Computed values

optB88-vdW//r2SCAN+rVV10 run on amorphous MoO3 with 4.1 OH per nm² (a model of molybdenum's native oxide), reaction O-H* + MoCl5 → O-MoCl4* + HCl at a full inhibitor layer of 3-hexyne (bound by hexyne + H* → C6H11*; 2.7 per nm²), 1.46 nm² cell (remark: not checked against measurements; a higher saddle may lie on the way; from a constrained structure, not a true saddle; one patch of a glass that a learned potential made; the products lie above the transition state) finished: TS energy relative to separated reactants = -0.21 eV, E_TS(inhibited) − E_TS(uninhibited), each at its best site = 0.23 eV
rev-vdW-DF2 run on WO(C₂H₄)F₃ on W(110) finished: shortest tungsten-tungsten bond from adsorbate to surface = 2.65 Å, d(C_ads–W_surf), shortest = 2.28 Å, d(H_ads–W_surf), shortest = 2.06 Å, d(F_ads–W_surf), shortest = 2.08 Å, d(O_ads–W_surf), shortest = 2.01 Å, r(W–C) within the adsorbate = 2.25 Å
transition-state theory with Eckart tunneling on PW6B95-D3(BJ)//ωB97X-D3(BJ) run on gas-phase oxidative addition Ru(C2H5)Cp(CO) + HI → RuH(C2H5)CpI(CO) (remark: the same calculation in ωB97M-V missed its lab check on rates; may be far slower at low pressure) finished: log₁₀ of the second-order rate constant (cm³ molecule⁻¹ s⁻¹) in the infinite-pressure limit at 100 °C = -15.6, log₁₀ of the second-order rate constant (cm³ molecule⁻¹ s⁻¹) in the infinite-pressure limit at 200 °C = -15.1, log₁₀ of the second-order rate constant (cm³ molecule⁻¹ s⁻¹) in the infinite-pressure limit at 300 °C = -14.7, log₁₀ of the second-order rate constant (cm³ molecule⁻¹ s⁻¹) in the infinite-pressure limit at 400 °C = -14.4
optB88-vdW//r2SCAN+rVV10 run on bare Ru(0001), reaction BuCN → C5H8N* + H* (by C-H scission; BuCN = pentanenitrile), 1.01 nm² cell (remark: r2SCAN+rVV10 missed its lab check on barriers) finished: activation barrier from the adsorbed state = 0.85 eV, TS energy relative to separated reactants = -1.18 eV
r2SCAN+rVV10//rev-vdW-DF2 run on dissociation of CH₃C(CH₃)N* into CH₃C(CH₂)N* and H* on N-terminated ε-TaN(101̄1) (remark: the same calculation in rev-vdW-DF2 missed its lab check) finished: reaction barrier measured from the adsorbed reactant = 0.65 eV
ωB97X-D3(BJ) run on gas-phase proton-transfer reaction RhCl(CO)₂ + N₂H₄ → Rh(NH₂NH)(CO)₂ + HCl finished: new Rh–N bond length in the first product = 2.01 Å, Rh–N Mayer bond order in the first product (new bond) = 1.17, net atomic charge of Rh in the first product by Hirshfeld partitioning = 0.15 e, H–Cl internuclear separation for the new bond in the second-listed product = 1.28 Å, Mayer bond index for the H-Cl bond formed in the second product = 0.99
r²SCAN run on amorphous mixed oxide of indium, gallium and zinc in the atomic proportions 3:1:2, In atom (bonded to 5 O; 3.92 Å from the defect) at an O vacancy (charge 0; the missing O was bonded to 3 In; nearest metals In at 1.8 Å, In at 1.8 Å, In at 2.1 Å, Ga at 3.6 Å and Zn at 3.7 Å) (remark: not checked against measurements; a learned potential made the glass; with the core hole its sign may differ) finished: In 1s BE shift (initial state only) vs. mean In BE of the defect-free film = 0.27 eV, defect-induced initial-state shift in the In 1s binding energy of the same atom = 0.07 eV
PBE0-D3(BJ)//ωB97X-D3(BJ) run on gas-phase dissociation HfCl(NMe2) → HfCl + NMe2 (remark: not checked against measurements; the spin-orbit correction may lower a closed shell slightly too much) finished: bond dissociation energy (BDE) at 0 K = 4.00 eV
HSE run on β-Ga2O3 [C2/m], K on Ga's site, on the 4i site with 6 O neighbours at a mean 2.00 Å (remark: a further charge may be stable) finished: highest stable charge state = 0.00 e
optB88-vdW//rev-vdW-DF2 run on conversion of adsorbed CH₃C(CH)O and adsorbed oxygen into adsorbed CH₃C(C)O and adsorbed OH on Cu(111) (remark: the same calculation in rev-vdW-DF2 missed its lab check) finished: ΔE‡ from the separately adsorbed reactants = 1.28 eV
ωB97M-V//ωB97X-D3(BJ) run on the gas-phase dissociation Mg(NMe2)2⁺ → Mg(NMe2) + NMe2⁺ (remark: not checked against measurements; a ground state's spin is unsure; the ion is taken intact, though it has a lower isomer) finished: ΔE_diss(0 K) = 4.51 eV
scalar-relativistic ωB97M-V run on an isolated pair of neutral Cu and Se atoms, lowest electronic state found, head-on collision, by centre-of-mass energy (remark: not checked against measurements) finished: minimum interatomic separation R_min in a collision at 1000 eV = 0.575 Å, minimum interatomic separation R_min in a collision at 3000 eV = 0.400 Å
r²SCAN run on reduced-density amorphous InGaZnO₄ (ρ = 5.53 g cm⁻³), 17 non-hydroxyl O atoms (those within 4 Å of the defect) at an O vacancy holding two H (charge +2; as one H on metal and a hydroxyl; the missing O was bonded to 1 Ga and 2 Zn; nearest metals Ga at 2.1 Å, Zn at 2.2 Å, Zn at 2.5 Å, Zn at 3.3 Å and Ga at 3.9 Å) (remark: not checked against measurements; a learned potential made the glass; without the cell's charged background, about 0.2 eV higher per unit of positive charge) finished: site-averaged initial-state O 1s CLBE shift relative to the same sites without the defect = 0.25 eV
r²SCAN run on amorphous mixed oxide of indium, gallium and zinc in the atomic proportions 1:3:6, Zn atom (bonded to 4 O; 3.78 Å from the defect) at an O vacancy (charge +2; the missing O was bonded to 2 Ga and 2 Zn; nearest metals Zn at 2.4 Å, Ga at 2.4 Å, Zn at 2.5 Å, Ga at 3.0 Å and Zn at 3.1 Å) (remark: not checked against measurements; a learned potential made the glass; without the cell's charged background, about 0.2 eV higher per unit of positive charge; with the core hole its sign may differ) finished: Zn 1s BE shift (initial state only) vs. mean Zn BE of the defect-free film = -0.20 eV, defect-induced initial-state shift in the Zn 1s binding energy of the same atom = -0.13 eV
rev-vdW-DF2//r2SCAN+rVV10 run on bare Ir(111) surface, etch step HCl(g) → Cl (on 1 Ir) + H (on 1 Ir) (HCl breaking its H-Cl bond), 1.02 nm^2 surface supercell (remark: not checked against measurements) finished: activation energy from the adsorbed state = 0.03 eV, TS energy relative to separated reactants = -0.19 eV, reverse reaction barrier = 0.80 eV, overall barrier (largest rise from any state to a later one) = 0.03 eV
RPBE on rescaled r2SCAN geometries run on Rh [Fm3̄m], S–vacancy complex (remark: not checked against measurements) finished: log10 of the vacancy-to-host-atom ratio at which half of the sulfur is trapped at 100 °C = -33.9, log10 of the vacancy-to-host-atom ratio at which half of the sulfur is trapped at 400 °C = -19.6, log10 of the vacancy-to-host-atom ratio at which half of the sulfur is trapped at 800 °C = -13.1
r2SCAN with HSE06 band edges run on ordered Hf₀.₅Zr₀.₅O₂ [P2₁], substitutional As on the O site, ordered alloy, substitution at a 2a site surrounded by 2 zirconium, 1 hafnium and 1 oxygen atoms on average 2.21 Å away, atoms exchanged with the pure elemental phases (remark: not checked against measurements) finished: formation energy for E_F in the middle of the band gap = 9.03 eV, ground-state defect charge for E_F − E_V = E_g/2 = 1 e
r2SCAN+rVV10 run on rocksalt-structured AlN with 33.3% of its cation sites taken by Mg and 16.7% by Ta, cell and ions relaxed to zero stress, single Al₂₄Mg₁₆Ta₈N₄₈ SQS cell finished: mean atomic charge of Al from Bader analysis = 2.53 e, mean atomic charge of Ta from Bader analysis = 2.61 e, mean atomic charge of Mg from Bader analysis = 1.71 e, mean atomic charge of N from Bader analysis = -2.27 e
ωB97M-V/SMD//B3LYP-D4 run on aqueous-phase Si–O bond scission in the SiO₂ cluster model Si(OH)₂F-OSiH₃ by HF in the presence of acetic acid, associative reaction path, 1 M etchant as a preformed complex, 3 added explicit waters (remark: this method missed its lab check) finished: ΔG(separated reactants → product complex) at 25 °C = 17.1 kJ mol⁻¹
harmonic transition-state theory on RPBE//rev-vdW-DF2 run on dissociation of adsorbed Ti(CH₃)Cl₃ into adsorbed Ti(CH₃)Cl₂ and an adsorbed Cl atom on Al-terminated γ-TiAl(110) finished: base-10 logarithm of the forward reaction rate constant in s⁻¹ at 200 °C = 9.2, base-10 logarithm of the forward reaction rate constant in s⁻¹ at 300 °C = 9.9, base-10 logarithm of the forward reaction rate constant in s⁻¹ at 400 °C = 10.5, log₁₀ of the surface reaction probability per collision from the gas phase at 300 °C = -0.1
GGA-PBEsol run on wurtzite AlN co-doped with Sr (12.5% of cation sites) and Ti (12.5% of cation sites), cell and ions relaxed to zero stress, single Al₃₆Sr₆Ti₆N₄₈ SQS cell (remark: the same calculation in r2SCAN+rVV10 missed its lab check) finished: ε_∞ perpendicular to c = 5.64, electronic dielectric constant along [0001] = 5.89
GGA-PBEsol run on a single W adatom on 4H-SiC(0001), with one H on each top Si atom, including any reaction with the surface (remark: the same calculation in r2SCAN+rVV10 missed its lab check; it reacts with the surface, and a lower structure may well be missing) finished: E_b = E_slab + E_atom − E_slab+atom = 3.91 eV
transition-state theory on rev-vdW-DF2//r2SCAN+rVV10 run on bare Co(0001), HfCl4 adsorbed, 0.84 nm² cell (remark: this method missed its lab check on desorption) finished: Arrhenius activation energy E_a,des for desorption of the intact molecule, T = 250 °C = 1.75 eV, log10 of the first-order rate constant for molecular desorption in s⁻¹ at 150 °C = -4.2, log10 of the first-order rate constant for molecular desorption in s⁻¹ at 250 °C = -0.2, log10 of the first-order rate constant for molecular desorption in s⁻¹ at 350 °C = 2.5, log10 of the first-order rate constant for molecular desorption in s⁻¹ at 450 °C = 4.5
RPBE ΔSCF on r2SCAN+rVV10 geometries run on Mo(110) surface with a 1/2 ML (2×1) oxygen overlayer in threefold sites, F atom (bonded to B; one of 2 alike) of intact adsorbed BF3, adsorbate coverage of 0.89 per nm² (remark: not checked against measurements) finished: ΔE_B(F 1s) relative to B-bonded F in BF₃ gas with the surface's pre-adsorption work function added = -3.98 eV
ωB97X-D3(BJ) run on gas-phase transition state leading from SiCl(CH₃)₃ + Si(OH)(OSiH₃)₃ to Si(OH)(CH₃)₃ + SiCl(OSiH₃)₃, singlet path; second reactant: a molecular model of a lone silanol; surface modeled: silica finished: length of the developing silicon–chlorine bond = 2.96 Å, Mayer bond order of the forming Si-Cl bond = 0.14
r2SCAN+rVV10 run on bare Si(100) in the p(2×2) buckled-dimer reconstruction, Si atom (bonded to 2 H and 2 I) of intact adsorbed SiH2I2, adsorbate coverage of 0.85 per nm² (remark: at best metastable, as a reacted form is lower) finished: length of the shortest silicon–hydrogen bond = 1.47 Å, longest Si–H bond length = 1.48 Å, length of the shortest silicon–iodine bond = 2.43 Å, longest Si–I bond length = 2.51 Å, height h above the top non-H atom of the adsorbate-free slab = 2.2 Å
r2SCAN+rVV10 run on amorphous Si2N2O with 1.7 NH2, 3.4 OH and 3.4 NH per nm², etch step (*NH)2(*O)SiF + HF(g) + H2O(g) → (*NH)2SiF2 + *OH + H2O(g) (HF breaking the Si-O back bond, with H2O as the proton's relay), at the Si that starts bonded to F at 1.59, O at 1.64, N at 1.69 and N at 1.71 Å, whose 1.64 Å bond breaks, 1.18 nm² cell (remark: one patch of a glass that a learned potential made; one site of one small amorphous model; the surface is metastable, as it has a lower form) finished: Si-F distance at the transition state (a bond that the reaction forms) = 1.72 Å, O-H distance at the transition state (a bond that the reaction forms, shorter of two) = 1.07 Å, O-H distance at the transition state (a bond that the reaction forms, longer of two) = 1.92 Å, scissile F–H bond length in the transition structure = 1.30 Å, scissile O–H bond length in the transition structure = 1.01 Å, scissile Si–O bond length in the transition structure = 1.89 Å
r²SCAN run on c-In₂O₃, B interstitial migration, path: the lowest for long-range travel, charge +3 (remark: not checked against measurements) finished: activation barrier for hopping = 1.78 eV
r2SCAN+rVV10 run on amorphous MgSiO3, reaction Si-O + HF → Si-F + H-O of one molecule with one Si-O bond, at one 1.65 Å bond picked for a low transition state, with the attacked Si bonded to 4 O, and the leaving O to 1 Si and 2 Mg at angles of 93° and 113° to the bond (remark: a learned potential made the glass; the molecule splits at another bond first) finished: calculated Γ–Γ gap of the periodic cell in the product configuration = 4.52 eV
scalar-relativistic MP2 run on an isolated pair of neutral Br and Pt atoms, lowest electronic state found, classical scattering by the repulsive part of the potential, by centre-of-mass energy (remark: not checked against measurements) finished: cross section for momentum transfer at an energy of 100 eV = 4.83 Å², cross section for momentum transfer at an energy of 300 eV = 3.22 Å², cross section for momentum transfer at an energy of 1000 eV = 1.84 Å², cross section for momentum transfer at an energy of 3000 eV = 1.02 Å²
PBEsol + defect scattering theory run on Mo₃Al [Pm3̄n], Mo-on-Al antisite defect (remark: not checked against measurements) finished: residual resistivity per atomic percent in the dilute limit = 41.9 μΩ cm per at.%
PBE0-D3(BJ)//ωB97X-D3(BJ) run on gas-phase dissociative ionization e⁻ + SiH3(Me-amd) → SiH2(Me-amd)⁺ + H + 2 e⁻, Me-amd: N,N'-dimethylacetamidinato (remark: not checked against measurements) finished: 0 K thermochemical limit for the reaction = 8.09 eV